Computed values

- Pd3Cu5 in Cmmm, neutral Cu vacancy (site 2 of 3), 32-atom cell: DFT (r2SCAN) average outward breathing displacement of the defect's nearest neighbours -0.021 Å, maximum atomic displacement in the host lattice 0.106 Å
- titanium copper antimonide Ti5CuSb2 in C2/c, neutral titanium vacancy defect (Vac(Ti)) (15-fold site), supercell of 32 atoms: DFT (r2SCAN) average outward breathing displacement of the defect's nearest neighbours 0.007 Å, maximum atomic displacement in the host lattice 0.115 Å
- copper gallium aluminum telluride Cu2GaAlTe4 in I-42m, neutral copper-on-aluminum antisite (Cu(Al)), supercell of 32 atoms: DFT (r2SCAN) average outward breathing displacement of the defect's nearest neighbours -0.077 Å, maximum atomic displacement in the host lattice 0.091 Å
- IORb3 in P6_3/mmc, neutral rubidium vacancy defect (Vac(Rb)), supercell of 30 atoms: DFT (r2SCAN) average outward breathing displacement of the defect's nearest neighbours 0.218 Å, maximum atomic displacement in the host lattice 0.275 Å
- magnesium zirconium nitride MgZr4N5 in I4/m, neutral zirconium vacancy defect (Vac(Zr)), supercell of 30 atoms: DFT (r2SCAN) average outward breathing displacement of the defect's nearest neighbours 0.125 Å, maximum atomic displacement in the host lattice 0.163 Å
- Ni6InSn in P-6m2, neutral Ni vacancy (site 2 of 2), 24-atom cell: DFT (r2SCAN) average outward breathing displacement of the defect's nearest neighbours -0.012 Å, maximum atomic displacement in the host lattice 0.136 Å
- HgSTeZn in P3m1, neutral tellurium vacancy defect (Vac(Te)) (site 3 of 3), supercell of 36 atoms: DFT (r2SCAN) average outward breathing displacement of the defect's nearest neighbours -0.446 Å, maximum atomic displacement in the host lattice 0.767 Å
- Cs2LiCoC6N6 in Fm-3m, neutral C vacancy, 32-atom cell: hybrid DFT (HSE06) average outward breathing displacement of the defect's nearest neighbours -1.102 Å, maximum atomic displacement in the host lattice 1.102 Å
- Hf7TiC8 in P4/mmm, neutral Hf vacancy (site 4 of 4), 32-atom cell: DFT (r2SCAN) average outward breathing displacement of the defect's nearest neighbours 0.088 Å, maximum atomic displacement in the host lattice 0.090 Å
- Pt2Pd9Cu in P4/mmm, neutral Cu vacancy, 48-atom cell: DFT (r2SCAN) average outward breathing displacement of the defect's nearest neighbours -0.019 Å, maximum atomic displacement in the host lattice 0.022 Å
- KTaO3 (potassium metatantalate) in C2/m, neutral potassium vacancy defect (Vac(K)), supercell of 30 atoms: hybrid DFT (HSE06) average outward breathing displacement of the defect's nearest neighbours 0.060 Å, maximum atomic displacement in the host lattice 0.977 Å
- CoNi2CuAl4 intermetallic in P4mm, neutral aluminum-on-cobalt antisite (Al(Co)), supercell of 32 atoms: DFT (PBEsol) average outward breathing displacement of the defect's nearest neighbours 0.113 Å, maximum atomic displacement in the host lattice 0.126 Å
- CCrNTi in P-1, neutral titanium vacancy defect (Vac(Ti)) (next to 2 C and 4 N), supercell of 32 atoms: DFT (PBEsol) average outward breathing displacement of the defect's nearest neighbours 0.015 Å, maximum atomic displacement in the host lattice 0.180 Å
- C15 Mo2Zr, neutral zirconium-on-molybdenum antisite (Zr(Mo)), supercell of 24 atoms: DFT (r2SCAN) average outward breathing displacement of the defect's nearest neighbours 0.053 Å, maximum atomic displacement in the host lattice 0.057 Å
- CN3Nb4Ta4 in P3m1, neutral nitrogen vacancy defect (Vac(N)) (site 2 of 3), supercell of 48 atoms: DFT (r2SCAN) average outward breathing displacement of the defect's nearest neighbours 0.006 Å, maximum atomic displacement in the host lattice 0.027 Å
- Ga3Al3N4As2 in P3m1, neutral N vacancy (site 4 of 4), 36-atom cell: DFT (r2SCAN) average outward breathing displacement of the defect's nearest neighbours -0.136 Å, maximum atomic displacement in the host lattice 1.133 Å
- Pt12GaSn3 in P4/mmm, neutral Pt vacancy (site 5 of 5), 32-atom cell: DFT (r2SCAN) average outward breathing displacement of the defect's nearest neighbours -0.032 Å, maximum atomic displacement in the host lattice 0.149 Å
- Mg2Y3Ag intermetallic in P4/mmm, neutral silver vacancy defect (Vac(Ag)), supercell of 24 atoms: DFT (r2SCAN) average outward breathing displacement of the defect's nearest neighbours -0.013 Å, maximum atomic displacement in the host lattice 0.025 Å
- lanthanum nickel oxide LaNi2O4 in I4_1/a, neutral oxygen vacancy defect (Vac(O)), supercell of 28 atoms: DFT (r2SCAN) average outward breathing displacement of the defect's nearest neighbours 0.049 Å, maximum atomic displacement in the host lattice 0.555 Å
- As2Ga3In3Sb4 in P3m1, neutral gallium vacancy defect (Vac(Ga)) (site 3 of 3), supercell of 36 atoms: DFT (r2SCAN) average outward breathing displacement of the defect's nearest neighbours -0.259 Å, maximum atomic displacement in the host lattice 0.361 Å
- yttrium indium nitride YIn3N4 in Pm-3m, neutral indium vacancy defect (Vac(In)), supercell of 32 atoms: DFT (r2SCAN) average outward breathing displacement of the defect's nearest neighbours 0.191 Å, maximum atomic displacement in the host lattice 0.202 Å
- Nb3WMo4 intermetallic in P4/mmm, neutral molybdenum vacancy defect (Vac(Mo)) (14-fold site), supercell of 32 atoms: DFT (r2SCAN) average outward breathing displacement of the defect's nearest neighbours -0.017 Å, maximum atomic displacement in the host lattice 0.063 Å
- titanium gallium nitride Ti5Ga2N3 in R-3m, neutral titanium vacancy defect (Vac(Ti)) (site 3 of 3), supercell of 40 atoms: DFT (r2SCAN) average outward breathing displacement of the defect's nearest neighbours 0.053 Å, maximum atomic displacement in the host lattice 0.087 Å
- Ca2GeSiZn2 in P-6m2, neutral zinc vacancy defect (Vac(Zn)) (next to 3 Si), supercell of 24 atoms: DFT (r2SCAN) average outward breathing displacement of the defect's nearest neighbours 0.031 Å, maximum atomic displacement in the host lattice 0.074 Å
- cadmium zinc telluride CdZn3Te4 in P-4m2, neutral cadmium vacancy defect (Vac(Cd)), supercell of 32 atoms: DFT (r2SCAN) average outward breathing displacement of the defect's nearest neighbours -0.215 Å, maximum atomic displacement in the host lattice 0.217 Å
- AuCu3-type UPb3 in Pm-3m, neutral Pb-on-U antisite, 32-atom cell: DFT (PBEsol) (remark: not the ground state) average outward breathing displacement of the defect's nearest neighbours 0.017 Å, maximum atomic displacement in the host lattice 0.017 Å
- CHfNNb in P3m1, neutral carbon vacancy defect (Vac(C)) (next to 6 Nb), supercell of 32 atoms: DFT (r2SCAN) average outward breathing displacement of the defect's nearest neighbours 0.034 Å, maximum atomic displacement in the host lattice 0.107 Å
- indium aluminum antimonide In7AlSb8 in Amm2, neutral aluminum-on-antimony antisite (Al(Sb)) (site 4 of 4), supercell of 32 atoms: DFT (r2SCAN) average outward breathing displacement of the defect's nearest neighbours -0.127 Å, maximum atomic displacement in the host lattice 0.167 Å
- platinum nickel silicide Pt5Ni2Si in Pbam, neutral platinum vacancy defect (Vac(Pt)) (next to 4 Ni, 6 Pt and 2 Si), supercell of 32 atoms: DFT (r2SCAN) average outward breathing displacement of the defect's nearest neighbours -0.048 Å, maximum atomic displacement in the host lattice 0.087 Å
- magnesium iridium copper oxide Mg2IrCuO6 in R3, neutral copper vacancy defect (Vac(Cu)), supercell of 40 atoms: DFT (r2SCAN) average outward breathing displacement of the defect's nearest neighbours 0.109 Å, maximum atomic displacement in the host lattice 0.133 Å
- RuPt2 intermetallic in I4/mmm, neutral ruthenium vacancy defect (Vac(Ru)), supercell of 27 atoms: DFT (r2SCAN) average outward breathing displacement of the defect's nearest neighbours -0.043 Å, maximum atomic displacement in the host lattice 0.099 Å
- SrNi3Si2 in P63/mmc, neutral Sr vacancy, 36-atom cell: DFT (r2SCAN) average outward breathing displacement of the defect's nearest neighbours -0.005 Å, maximum atomic displacement in the host lattice 0.083 Å